Computed values

crystal, space group, system, functional, ionization potential [eV]
In2GeS4, C2/m, (100) surface, DFT-r2SCAN, 5.5
InNb3O9 (102) surface, No. 4, -, r2SCAN+rVV10, 7.3
PbB4O7 (010) surface, No. 31, -, r2SCAN+rVV10, 6.9
TlBrCl (010) surface, No. 42, -, DFT-r2SCAN, 7.2